DFT results

Within DFT (r2SCAN), LaAu₅S₄ (space group P1̄, #2) is found to have a wavenumber of the highest-lying longitudinal polar phonon of 355 cm-1.
Ga₂AlAsSe₃ (space group Cm, #8) was studied in r2SCAN and r2SCAN+rVV10, where its wavenumber of the highest-lying longitudinal polar phonon equals 431 cm-1.
Within DFT (r2SCAN), Ca₃Al₂P₄ (space group C2/c, #15) is found to have a wavenumber of the highest-lying longitudinal polar phonon of 456 cm-1.
Within r2SCAN and r2SCAN+rVV10, CsTbCdTe₃ (space group Cmcm, #63) is found to have a wavenumber of the highest-lying longitudinal polar phonon of 173 cm-1.
bismuth octaborate (space group P2₁, #4) was studied in DFT (r2SCAN), where its wavenumber of the highest-lying longitudinal polar phonon equals 1558 cm-1.
Within r2SCAN and r2SCAN+rVV10, Rb2Te (space group P63/mmc) is found to have a wavenumber of the highest-lying longitudinal polar phonon of 130 cm-1.
Bi₂Sn₂Se₅ (space group P3̄m1, #164) was studied in r2SCAN and r2SCAN+rVV10, where its wavenumber of the highest-lying longitudinal polar phonon equals 174 cm-1.
Ti3Pd4Sb4 (space group I-42m) was studied in DFT (r2SCAN), where its wavenumber of the highest-lying longitudinal polar phonon equals 253 cm-1.
Within r2SCAN and r2SCAN+rVV10, ordered CdTe₀.₇₅Se₀.₂₅ (space group Pmm2, #25) is found to have a wavenumber of the highest-lying longitudinal polar phonon of 188 cm-1.
vanadium(II) bromide (space group P3̄m1, #164) was studied in r2SCAN+U+rVV10 and HSE06, where its wavenumber of the highest-lying longitudinal polar phonon equals 268 cm-1.
Within DFT (r2SCAN), Na₃RuH₇ (space group P4₂/mnm, #136) is found to have a wavenumber of the highest-lying longitudinal polar phonon of 2083 cm-1.
Within r2SCAN and r2SCAN+rVV10, cubic potassium cesium antimonide is found to have a wavenumber of the highest-lying longitudinal polar phonon of 126 cm-1.
iron(II) selenate (space group Cmcm, #63) was studied in r2SCAN+U and HSE06, where its wavenumber of the highest-lying longitudinal polar phonon equals 943 cm-1.
copper thiophosphate (space group I4̄2m, #121) was studied in DFT (r2SCAN), where its wavenumber of the highest-lying longitudinal polar phonon equals 489 cm-1.
Within DFT (r2SCAN), BaTe₃O₈ (space group C2/c, #15) is found to have a wavenumber of the highest-lying longitudinal polar phonon of 779 cm-1.
saltonseaite (K₃NaMnCl₆) (space group R3̄c, #167) was studied in r2SCAN+U+rVV10 and HSE06, where its wavenumber of the highest-lying longitudinal polar phonon equals 260 cm-1.
Within r2SCAN and r2SCAN+rVV10, MgSnAsP (space group Cc, #9) is found to have a wavenumber of the highest-lying longitudinal polar phonon of 375 cm-1.
Within r2SCAN and r2SCAN+rVV10, Ca₆Te₅ (space group C2/m, #12) is found to have a wavenumber of the highest-lying longitudinal polar phonon of 211 cm-1.
Within DFT (r2SCAN), BiZnF5 (space group C2/c) (remark: has imaginary modes) is found to have a wavenumber of the highest-lying longitudinal polar phonon of 562 cm-1.
TaFeRuAl (space group F4̄3m, #216) was studied in DFT (r2SCAN), where its wavenumber of the highest-lying longitudinal polar phonon equals 361 cm-1.
Within DFT (r2SCAN), Mg₂Sn₃O₈ (space group P6₃mc, #186) is found to have a wavenumber of the highest-lying longitudinal polar phonon of 683 cm-1.
Within PBEsol+U, TaVO₄ (space group I4₁md, #109) is found to have a wavenumber of the highest-lying longitudinal polar phonon of 758 cm-1.
Within DFT (r2SCAN), scandium(III) selenide (space group P3̄1c, #163) is found to have a wavenumber of the highest-lying longitudinal polar phonon of 314 cm-1.
Within DFT (r2SCAN), β-iron tetraphosphide is found to have a wavenumber of the highest-lying longitudinal polar phonon of 534 cm-1.
cesium bismuth bromide (space group P3̄m1, #164) was studied in r2SCAN and r2SCAN+rVV10, where its wavenumber of the highest-lying longitudinal polar phonon equals 190 cm-1.
Within DFT (r2SCAN), MgGa2S4 (space group C2/c) is found to have a wavenumber of the highest-lying longitudinal polar phonon of 444 cm-1.
Hf2ON2 (space group I4/mmm) was studied in DFT (r2SCAN), where its wavenumber of the highest-lying longitudinal polar phonon equals 952 cm-1.
Ba2CuO2F (space group R-3m) was studied in DFT (r2SCAN), where its wavenumber of the highest-lying longitudinal polar phonon equals 683 cm-1.
barium copper niobate (space group C2/m, #12) was studied in r2SCAN and HSE06, where its wavenumber of the highest-lying longitudinal polar phonon equals 789 cm-1.
Within DFT (r2SCAN), rock-salt ScN (space group Fm-3m) is found to have a wavenumber of the highest-lying longitudinal polar phonon of 655 cm-1. When ScN (Fm-3m) is measured, the zone-centre LO phonon is 677 cm⁻¹ (film).
berthierite (FeSb2S4) (space group Pnma) was studied in r2SCAN and HSE06, where its wavenumber of the highest-lying longitudinal polar phonon equals 354 cm-1.
Within DFT (r2SCAN), Ba₂LaSbO₆ (space group C2/m, #12) is found to have a wavenumber of the highest-lying longitudinal polar phonon of 683 cm-1.